{"formula": "BiInTe2", "sg": "R-3m", "xc": "the RPA on the volume (on r2SCAN's orbitals)", "equilibrium volume V0 within the random phase approximation (RPA) [Å^3/atom]": 33.24}
{"formula": "CaNiGe2", "sg": "Cmcm", "xc": "the RPA on the volume (on r2SCAN's orbitals)", "equilibrium volume V0 within the random phase approximation (RPA) [Å^3/atom]": 18.14}
{"formula": "B20 CoSi", "sg": "P2_13", "xc": "the RPA on the volume (on r2SCAN's orbitals)", "equilibrium volume V0 within the random phase approximation (RPA) [Å^3/atom]": 10.98}